DFT results

We ran LAK on r²SCAN geometries on an O atom (bonded to 1 In, 1 Ga and 1 Zn at 1.82 to 2.10 Å) in a-InGaZnO4 (cooling rate 270 K/ps) (defect-free quenched configuration #5) (remark: such values missed their lab check; a learned potential made the glass) and found that its oxygen-17 quadrupolar coupling C_Q is 4.97 MHz. When an O atom (of a hydroxyl; neighbours Zn at 1.97 Å (which has 4 O), Ga at 2.07 Å (5 O), Ga at 2.11 Å (5 O); H at 0.978 Å; 0.98 Å from the defect) at an O vacancy holding two H (charge +2; as one H on metal and a hydroxyl; the missing O was bonded to 1 In and 3 Zn; nearest metals In at 2.0 Å, Zn at 2.1 Å, Zn at 2.3 Å, Zn at 2.8 Å and Zn at 3.1 Å) in amorphous In-Ga-Zn-O (In:Ga:Zn = 3:1:1) is calculated with DFT (r2SCAN) (remark: such values missed their lab check; a learned potential made the glass), the oxygen-17 quadrupolar coupling C_Q is -6.01 MHz and the EFG tensor asymmetry is 0.45.